Simulation summary

cubic Zr₃V₃C (Fd3̄m) by r2SCAN+D3(BJ) => density of states within about 0.4 eV of the Fermi level 1.216 states/eV per atom
PbSnSe2 (P4/nmm), (100) surface, 8.7 Å film by r²SCAN (remark: doubtful: this method may have relaxed the cell to another structure than the given one) => electron affinity 3.6 eV
monoclinic AgNCO (P2₁/m) by optB88-vdW => computed widest gap near the Fermi level 3.144 eV, computed gap between filled and empty levels 3.144 eV
monoclinic Rb₂In₂As₂O (C2/m) by MACE-MPA-0 (machine-learned potential) => energy of formation -0.8 eV/atom
HPbSeBr (C2/m), Te substituting for Br, 1 in 6 by DFT-LDA (remark: doubtful: it includes the strain energy of another functional's geometry) => substitution energy 2.4 eV
tetragonal Li₂CrF₆ (P4₂/mnm), neutral Li vacancy, supercell size: 36 atoms by GGA-PBEsol => net spin moment of the cell 7 μB, largest spin moment on one atom 1.671 μB
La2PdAgGe2 (P-6m2), neutral Pd vacancy, 24-atom cell, from the pure elements by r²SCAN => defect formation energy 1.7 eV
trigonal TaW₄Mo (P3̄m1), neutral Ta on the W site (next to 3 Mo and 5 W), pure-element reservoirs, 36-atom supercell by r2SCAN+D3(BJ)+SOC (remark: doubtful: it includes the strain energy of another functional's geometry) => defect formation energy -0.4 eV
tetragonal BaAu₂GeSn (P4/nmm), neutral Ba vacancy, pure-element reservoirs, 30-atom supercell by HSE (remark: doubtful: it includes the strain energy of another functional's geometry) => defect formation energy 3.9 eV
Ni2HfGe2 (I4/mmm) by r²SCAN => lattice constant a 3.812 Å, lattice constant c 9.936 Å, density 10.14 g/cm³, mean distance to the nearest neighbour 2.430 Å, shortest distance between two atoms 2.300 Å
CaBiO2I (I4mm), Y substituting for Ca, 1 in 5 by DFT-LDA (remark: doubtful: it includes the strain energy of another functional's geometry) => substitution energy -0.3 eV
tetragonal NbCoSi (P4/nmm), (001) face, 18.5-Å-thick slab by HSE => density of states within about 0.2 eV of the Fermi level 0.297 states/eV per atom
tetragonal Pt₂Si, Pt-site Zn, doped with 3.12% zinc by DFT-LDA => density of states within about 0.4 eV of the Fermi level 0.309 states/eV per atom
tetragonal FeCo₂ (P4/mmm), neutral Fe vacancy, supercell size: 24 atoms by r²SCAN => mean outward shift of the defect site's first shell of neighbours -0.015 Å, largest shift of a host atom 0.059 Å
monoclinic Sc₈Te₉Se₃ (Pm) by GGA-PBEsol => energy of formation -1.3 eV/atom
rhombohedral LaYP₂ (R3̄m), P-site Se, doped with 25% selenium by optB88-vdW => density of states within about 0.4 eV of the Fermi level 0.261 states/eV per atom
T′-La₂CuO₄, O-site Br (6-fold site), 1 out of 20 by r²SCAN => substitution energy 2.3 eV
Cs3KAc4Cl16 (R-3m) by r²SCAN => volume 34 Å³/atom
tetragonal Cd₃La₄Ge (P4/mmm) by PET-OMAD-S (machine-learned potential) (remark: doubtful: it relaxed to a cell whose proportions differ from the given one's by over 8%) => volume 28 Å³/atom
Ti2GeO6 (C2/c), (110) surface, 7.7 Å film by HSEsol => electron affinity 3.9 eV
moissanite-6H (SiC) by HSE => computed widest gap near the Fermi level 2.924 eV, computed gap between filled and empty levels 2.924 eV; vs lab value: band gap 3.0 eV (6H, 300 K)
Mg2Al2Se3Te2 (P-3m1), neutral Xe interstitial, 63-atom cell, from the pure elements by r2SCAN+D3(BJ) => defect formation energy 3.5 eV
tetragonal PdAu₄Ag₄ (I4/mmm), (100) face, 8.6-Å-thick slab by HSE (remark: doubtful: it includes the strain energy of another functional's geometry) => surface energy 1.1 J/m2
rhombohedral PdNiCu₂ (R3̄m) by PBEsol+SOC => net moment 0.0 μB/atom
hexagonal Mg₁₄GaSn (P6̄m2), neutral Mg vacancy (next to 2 Ga and 10 Mg), supercell size: 32 atoms by HSE => density of states within about 0.4 eV of the Fermi level 0.365 states/eV per atom
hexagonal NbSe₂ (P6₃/mmc) by rev-vdW-DF2 => density of states within about 0.4 eV of the Fermi level 0.649 states/eV per atom
cubic Co₃CdN (Pm3̄m), N-site O, doped with 25% oxygen by GGA-PBEsol => density of states within about 0.4 eV of the Fermi level 1.006 states/eV per atom, spin polarisation near the Fermi level -51.18 %, net spin moment of the cell 12.72 μB, largest spin moment on one atom 1.104 μB
orthorhombic In₂Ga₂PAs₃ (Amm2), In-site Ti, 1 out of 8 by GGA-PBEsol => computed gap between filled and empty levels 0.000 eV
La7Pt2Te2 (Imm2), Sr substituting for La (3-fold site), 1 in 21 by r²SCAN => lattice constant a 4.163 Å, lattice constant b 16.74 Å, lattice constant c 10.20 Å, mean distance from the doped site to its 3 nearest neighbours 3.416 Å, change in volume per atom 0.605 %
monoclinic La₈AgGa₂ (C2/m) by r²SCAN => density of states within about 0.4 eV of the Fermi level 1.050 states/eV per atom
SnTeS₄, neutral Sn vacancy in a sheet, supercell size: 36 atoms by GGA-PBEsol => work function 6.2 eV
CoPtNi2 (I-4m2), (100) surface, 3.6 Å film by EAM (force field) => surface energy 2.4 J/m2